DFT results

| Compound | Space group | Theory | Result |
|---|---|---|---|
| HfPd$_4$Pt$_3$ | Immm, no. 71 | DFT-r2SCAN | Hf-5d N(E$_F$) per eV per Hf atom 0.14; Pd-4d N(E$_F$) per eV per Pd atom 0.73; Pt-5d N(E$_F$) per eV per Pt atom 0.61 |
| TiNiB4 | P6/mmm | DFT-r2SCAN | Ti-3d N(E$_F$) per eV per Ti atom 0.095; Ni-3d N(E$_F$) per eV per Ni atom 0.096; B-2p N(E$_F$) per eV per B atom 0.025 |
| LiSr$_2$Ge$_3$ | Pnnm, no. 58 | DFT-r2SCAN | Sr-4d N(E$_F$) per eV per Sr atom 0.21; Ge-4s N(E$_F$) per eV per Ge atom 0.003; Ge-4p N(E$_F$) per eV per Ge atom 0.20 |
| Rb$_2$AmTa$_2$O$_7$ | I4/mmm, no. 139 | DFT-r2SCAN | Am-6d N(E$_F$) per eV per Am atom 0.009; Am-5f N(E$_F$) per eV per Am atom 2.33; Ta-5d N(E$_F$) per eV per Ta atom 0.044; O-2p N(E$_F$) per eV per O atom 0.021 |
| Ba$_7$SrAu$_3$ | Cm, no. 8 | r2SCAN+rVV10 | Ba-5d N(E$_F$) per eV per Ba atom 0.73; Sr-4d N(E$_F$) per eV per Sr atom 0.45; Au-5d N(E$_F$) per eV per Au atom 0.027 |
| Cs4La3PaS8 | R-3m | r2SCAN+rVV10 | La-5d N(E$_F$) per eV per La atom 0.87; La-4f N(E$_F$) per eV per La atom 0.065; Pa-6d N(E$_F$) per eV per Pa atom 0.65; Pa-5f N(E$_F$) per eV per Pa atom 2.67; S-3p N(E$_F$) per eV per S atom 0.047 |
| VMo$_2$Cr | F$\bar{4}$3m, no. 216 | DFT-r2SCAN | V-3d N(E$_F$) per eV per V atom 0.46; Mo-4d N(E$_F$) per eV per Mo atom 0.33; Cr-3d N(E$_F$) per eV per Cr atom 0.55 |
| Ho2NiAs2 | P63/mmc | DFT-r2SCAN | Ho-5d N(E$_F$) per eV per Ho atom 0.32; Ni-3d N(E$_F$) per eV per Ni atom 0.24; As-4s N(E$_F$) per eV per As atom 0.001; As-4p N(E$_F$) per eV per As atom 0.070 |
| Pd$_5$Ge$_2$ | C2/c, no. 15 | DFT-r2SCAN | Pd-4d N(E$_F$) per eV per Pd atom 0.22; Ge-4s N(E$_F$) per eV per Ge atom 0.070; Ge-4p N(E$_F$) per eV per Ge atom 0.30 |
| ScPd4Al3 | R-3m | DFT-r2SCAN | Sc-3d N(E$_F$) per eV per Sc atom 0.63; Pd-4d N(E$_F$) per eV per Pd atom 0.20; Al-3p N(E$_F$) per eV per Al atom 0.36 |
| Pt$_3$Au$_2$ | R$\bar{3}$m, no. 166 | DFT-r2SCAN | Pt-5d N(E$_F$) per eV per Pt atom 1.42; Au-5d N(E$_F$) per eV per Au atom 0.24 |
| LiMgPd$_2$Al$_2$ | P$\bar{3}$m1, no. 164 | DFT-r2SCAN | Pd-4d N(E$_F$) per eV per Pd atom 0.16; Al-3p N(E$_F$) per eV per Al atom 0.37 |
| Pt6BBi2 | C2/m | DFT-r2SCAN | Pt-5d N(E$_F$) per eV per Pt atom 0.36; B-2p N(E$_F$) per eV per B atom 0.20; Bi-6s N(E$_F$) per eV per Bi atom 0.065; Bi-6p N(E$_F$) per eV per Bi atom 0.39 |
| YPd$_3$Au$_4$ | Immm, no. 71 | DFT-r2SCAN | Y-4d N(E$_F$) per eV per Y atom 0.44; Pd-4d N(E$_F$) per eV per Pd atom 0.21; Au-5d N(E$_F$) per eV per Au atom 0.11 |
| MnRhO4 | Cmmm | r2SCAN+U | Mn-3d N(E$_F$) per eV per Mn atom 0.11; Rh-4d N(E$_F$) per eV per Rh atom 0.77; O-2p N(E$_F$) per eV per O atom 0.22 |
| V$_{12}$FeGe$_3$ | Pmmm, no. 47 | DFT-r2SCAN | V-3d N(E$_F$) per eV per V atom 1.11; Fe-3d N(E$_F$) per eV per Fe atom 0.64; Ge-4s N(E$_F$) per eV per Ge atom 0.016; Ge-4p N(E$_F$) per eV per Ge atom 0.14 |
| TmAl$_2$ | Fd$\bar{3}$m, no. 227 | DFT-r2SCAN | Tm-5d N(E$_F$) per eV per Tm atom 1.01; Al-3p N(E$_F$) per eV per Al atom 0.32 |
| Hf$_3$C$_2$O | C2/m, no. 12 | DFT-r2SCAN | Hf-5d N(E$_F$) per eV per Hf atom 0.37; C-2p N(E$_F$) per eV per C atom 0.093; O-2p N(E$_F$) per eV per O atom 0.081 |
| La2FeGa6 | Fm-3m | DFT-r2SCAN | La-5d N(E$_F$) per eV per La atom 0.31; La-4f N(E$_F$) per eV per La atom 0.093; Fe-3d N(E$_F$) per eV per Fe atom 0.76; Ga-4s N(E$_F$) per eV per Ga atom 0.035; Ga-4p N(E$_F$) per eV per Ga atom 0.17 |
| AgIn8Ga2 | Immm | DFT-r2SCAN | Ag-4d N(E$_F$) per eV per Ag atom 0.050; In-5s N(E$_F$) per eV per In atom 0.13; In-5p N(E$_F$) per eV per In atom 0.30; Ga-4s N(E$_F$) per eV per Ga atom 0.13; Ga-4p N(E$_F$) per eV per Ga atom 0.29 |
| HfPdGe | P2$_1$/m, no. 11 | DFT-r2SCAN | Hf-5d N(E$_F$) per eV per Hf atom 0.38; Pd-4d N(E$_F$) per eV per Pd atom 0.13; Ge-4s N(E$_F$) per eV per Ge atom 0.007; Ge-4p N(E$_F$) per eV per Ge atom 0.097 |
| Sr$_2$Cu$_2$Zn$_3$ | C2/m, no. 12 | DFT-r2SCAN | Sr-4d N(E$_F$) per eV per Sr atom 0.81; Cu-3d N(E$_F$) per eV per Cu atom 0.082; Zn-3d N(E$_F$) per eV per Zn atom 0.008 |
| LaMgIn | P$\bar{6}$2m, no. 189 | DFT-r2SCAN | La-5d N(E$_F$) per eV per La atom 0.23; La-4f N(E$_F$) per eV per La atom 0.023; In-5s N(E$_F$) per eV per In atom 0.001; In-5p N(E$_F$) per eV per In atom 0.11 |
| AgZn$_7$ | Fm$\bar{3}$m, no. 225 | DFT-r2SCAN | Ag-4d N(E$_F$) per eV per Ag atom 0.067; Zn-3d N(E$_F$) per eV per Zn atom 0.010 |
| Mn$_9$Fe$_4$Ga$_{11}$ | Cmmm, no. 65 | DFT-r2SCAN | Mn-3d N(E$_F$) per eV per Mn atom 0.70; Fe-3d N(E$_F$) per eV per Fe atom 0.63; Ga-4s N(E$_F$) per eV per Ga atom 0.030; Ga-4p N(E$_F$) per eV per Ga atom 0.23 |
| Mg$_3$Pt$_4$Ga$_4$ | Immm, no. 71 | DFT-r2SCAN | Pt-5d N(E$_F$) per eV per Pt atom 0.24; Ga-4s N(E$_F$) per eV per Ga atom 0.088; Ga-4p N(E$_F$) per eV per Ga atom 0.45 |
| Ca2AlSi | P21/m | DFT-r2SCAN | Ca-3d N(E$_F$) per eV per Ca atom 0.34; Al-3p N(E$_F$) per eV per Al atom 0.54; Si-3p N(E$_F$) per eV per Si atom 0.29 |
| VPt$_5$Ge | P4/mmm, no. 123 | DFT-r2SCAN | V-3d N(E$_F$) per eV per V atom 0.66; Pt-5d N(E$_F$) per eV per Pt atom 0.20; Ge-4s N(E$_F$) per eV per Ge atom 0.013; Ge-4p N(E$_F$) per eV per Ge atom 0.084 |
| UFeAs$_2$ | P4/nmm, no. 129 | DFT-r2SCAN | U-6d N(E$_F$) per eV per U atom 0.11; U-5f N(E$_F$) per eV per U atom 0.37; Fe-3d N(E$_F$) per eV per Fe atom 0.24; As-4s N(E$_F$) per eV per As atom 0.005; As-4p N(E$_F$) per eV per As atom 0.077 |
| Sc$_4$AlSnN$_2$ | P$\bar{6}$m2, no. 187 | DFT-r2SCAN | Sc-3d N(E$_F$) per eV per Sc atom 0.68; Al-3p N(E$_F$) per eV per Al atom 0.31; Sn-5s N(E$_F$) per eV per Sn atom 0.019; Sn-5p N(E$_F$) per eV per Sn atom 0.15; N-2p N(E$_F$) per eV per N atom 0.026 |
| Ti$_4$Co$_3$Cu | Pmmm, no. 47 | DFT-r2SCAN | Ti-3d N(E$_F$) per eV per Ti atom 0.73; Co-3d N(E$_F$) per eV per Co atom 0.20; Cu-3d N(E$_F$) per eV per Cu atom 0.13 |
| VPd$_2$Pt$_5$ | Pbam, no. 55 | DFT-r2SCAN | V-3d N(E$_F$) per eV per V atom 1.19; Pd-4d N(E$_F$) per eV per Pd atom 0.86; Pt-5d N(E$_F$) per eV per Pt atom 0.85 |